Calculated properties

MnFePd3Ni3 (No. 115); SevenNet-l3i5 (machine-learned potential); volume: 13 Å³/atom
CoNiSi4 (No. 123), +1.5% uniaxial strain along [100]; DFT-PBE; volume: 13 Å³/atom
Al3In (No. 139), +1% biaxial strain in the (001) plane; PET-OMat-S (machine-learned potential); volume: 19 Å³/atom
GeSiC2 (No. 187), at 6 GPa; GFN1-xTB (tight binding); volume: 15 Å³/atom